First-principles data

Task: estimate the rev-vdW-DF2 result for Cd2HgS3 [Cmc21, No. 36].
Answer: mixing energy relative to CdS and HgS in the P63mc structure 2.722 meV per atom

Task: estimate the Stillinger-Weber (force field) result for ordered Cd0.5Hg0.5S [Cm, No. 8].
Answer: mixing energy relative to CdS and HgS in the P63mc structure 0.035 meV per atom